Calculated properties

a single Fe adatom at an A step (with a square microfacet) of Ir(111); r²SCAN+rVV10 (remark: this method missed its lab check on barriers); hopping barrier on the upper terrace 0.252 eV; hopping barrier along the step's foot 0.781 eV; barrier for descending the step by a hop, from its upper edge 0.459 eV; Ehrlich-Schwoebel barrier by a hop (descent saddle less terrace saddle) 0.253 eV; barrier for descending the step by exchange, from its upper edge 0.857 eV; Ehrlich-Schwoebel barrier by exchange (descent saddle less terrace saddle) 0.651 eV
individual W adatom at the Mg(0001) B-step with triangular microfacets; GGA-PBEsol (remark: the same calculation in r2SCAN+rVV10 missed its lab check on barriers; the adatom is metastable, as it's lower once it enters or rearranges the surface; functionals disagree on its spin); hopping barrier on the upper terrace 0.057 eV; hopping barrier along the step's foot 0.100 eV; barrier for descending the step by a hop, from its upper edge 0.656 eV; Ehrlich-Schwoebel barrier by a hop (descent saddle less terrace saddle) 0.599 eV; barrier for descending the step by exchange, from its upper edge 0.020 eV; Ehrlich-Schwoebel barrier by exchange (descent saddle less terrace saddle) -0.037 eV
Pd/Ta(110), single adatom at a close-packed step; RPBE (remark: the same calculation in r2SCAN+rVV10 missed its lab check on barriers); hopping barrier on the upper terrace 0.500 eV; hopping barrier along the step's foot 0.447 eV; barrier for descending the step by a hop, from its upper edge 0.975 eV; Ehrlich-Schwoebel barrier by a hop (descent saddle less terrace saddle) 0.598 eV; barrier for descending the step by exchange, from its upper edge 1.157 eV; Ehrlich-Schwoebel barrier by exchange (descent saddle less terrace saddle) 0.780 eV
Al/Al(111), single adatom at a B-type step with alternating Al and Bi edge atoms; GGA-PBEsol (remark: the same calculation in r2SCAN+rVV10 missed its lab check on barriers; it may sink or react before it hops; the added element's arrangement is assumed); hopping barrier on the upper terrace 0.089 eV
Sb/Rh(100), single adatom at a close-packed step; RPBE (remark: the same calculation in r2SCAN+rVV10 missed its lab check on barriers); hopping barrier on the upper terrace 0.939 eV; hopping barrier along the step's foot 0.555 eV; barrier for descending the step by a hop, from its upper edge 1.208 eV; Ehrlich-Schwoebel barrier by a hop (descent saddle less terrace saddle) 0.333 eV; barrier for descending the step by exchange, from its upper edge 1.305 eV; Ehrlich-Schwoebel barrier by exchange (descent saddle less terrace saddle) 0.430 eV
single In adatom at a close-packed step of fcc Co(100); r²SCAN+rVV10 (remark: this method missed its lab check on barriers; the program warned about an electronic state); hopping barrier on the upper terrace 0.285 eV; barrier for descending the step by a hop, from its upper edge 0.361 eV; Ehrlich-Schwoebel barrier by a hop (descent saddle less terrace saddle) 0.172 eV; barrier for descending the step by exchange, from its upper edge 0.765 eV; Ehrlich-Schwoebel barrier by exchange (descent saddle less terrace saddle) 0.576 eV
lone Ta adatom at a square-microfaceted A step on Hf(0001); GGA-PBEsol (remark: the same calculation in r2SCAN+rVV10 missed its lab check on barriers; functionals disagree on its spin); hopping barrier on the upper terrace 0.150 eV; hopping barrier along the step's foot 0.849 eV; barrier for descending the step by a hop, from its upper edge 1.959 eV; Ehrlich-Schwoebel barrier by a hop (descent saddle less terrace saddle) 1.765 eV; barrier for descending the step by exchange, from its upper edge 0.275 eV; Ehrlich-Schwoebel barrier by exchange (descent saddle less terrace saddle) 0.081 eV
individual Ni adatom at the Zr(0001) B-step with triangular microfacets; GGA-PBEsol (remark: the same calculation in r2SCAN+rVV10 missed its lab check on barriers; the adatom is metastable, as it's lower once it enters or rearranges the surface); hopping barrier on the upper terrace 0.191 eV; hopping barrier along the step's foot 0.078 eV; barrier for descending the step by a hop, from its upper edge 1.350 eV; Ehrlich-Schwoebel barrier by a hop (descent saddle less terrace saddle) 1.163 eV; barrier for descending the step by exchange, from its upper edge 0.241 eV; Ehrlich-Schwoebel barrier by exchange (descent saddle less terrace saddle) 0.054 eV
single Ni adatom at a step running parallel to the close-packed rows of Ni(100); RPBE (remark: the same calculation in r2SCAN+rVV10 missed its lab check on barriers); hopping barrier on the upper terrace 0.713 eV; hopping barrier along the step's foot 0.404 eV; barrier for descending the step by a hop, from its upper edge 0.970 eV; Ehrlich-Schwoebel barrier by a hop (descent saddle less terrace saddle) 0.268 eV; barrier for descending the step by exchange, from its upper edge 0.816 eV; Ehrlich-Schwoebel barrier by exchange (descent saddle less terrace saddle) 0.113 eV
Mn/Ag(100), single adatom at a close-packed step; GGA-PBEsol (remark: the same calculation in r2SCAN+rVV10 missed its lab check on barriers); hopping barrier on the upper terrace 0.589 eV; hopping barrier along the step's foot 0.404 eV; barrier for descending the step by a hop, from its upper edge 0.814 eV; Ehrlich-Schwoebel barrier by a hop (descent saddle less terrace saddle) 0.318 eV; barrier for descending the step by exchange, from its upper edge 0.374 eV; Ehrlich-Schwoebel barrier by exchange (descent saddle less terrace saddle) -0.123 eV
lone Mo adatom at a square-microfaceted A step on Os(0001); RPBE (remark: the same calculation in r2SCAN+rVV10 missed its lab check on barriers); hopping barrier on the upper terrace 0.643 eV; hopping barrier along the step's foot 1.376 eV; barrier for descending the step by a hop, from its upper edge 1.018 eV; Ehrlich-Schwoebel barrier by a hop (descent saddle less terrace saddle) 0.378 eV; barrier for descending the step by exchange, from its upper edge 0.995 eV; Ehrlich-Schwoebel barrier by exchange (descent saddle less terrace saddle) 0.354 eV
individual Mn adatom at the Ru(0001) B-step with triangular microfacets; GGA-PBEsol (remark: the same calculation in r2SCAN+rVV10 missed its lab check on barriers; the search for paths was incomplete; a saddle lies slightly off the traced path); hopping barrier on the upper terrace 0.205 eV; hopping barrier along the step's foot 0.331 eV; barrier for descending the step by a hop, from its upper edge 0.665 eV; Ehrlich-Schwoebel barrier by a hop (descent saddle less terrace saddle) 0.597 eV; barrier for descending the step by exchange, from its upper edge 0.903 eV; Ehrlich-Schwoebel barrier by exchange (descent saddle less terrace saddle) 0.834 eV
individual Hf adatom at the Pd(111) B-step with triangular microfacets; GGA-PBEsol (remark: the same calculation in r2SCAN+rVV10 missed its lab check on barriers; the adatom is metastable, as it's lower once it enters or rearranges the surface; the program warned about an electronic state); hopping barrier on the upper terrace 0.099 eV; barrier for descending the step by a hop, from its upper edge 1.291 eV; Ehrlich-Schwoebel barrier by a hop (descent saddle less terrace saddle) 1.268 eV; barrier for descending the step by exchange, from its upper edge 0.010 eV; Ehrlich-Schwoebel barrier by exchange (descent saddle less terrace saddle) -0.013 eV
individual Bi adatom at the Zn(0001) B-step with triangular microfacets; RPBE (remark: the same calculation in r2SCAN+rVV10 missed its lab check on barriers; the adatom is metastable, as it's lower once it enters or rearranges the surface); hopping barrier on the upper terrace 0.055 eV; hopping barrier along the step's foot 0.336 eV; barrier for descending the step by a hop, from its upper edge 0.570 eV; Ehrlich-Schwoebel barrier by a hop (descent saddle less terrace saddle) -0.049 eV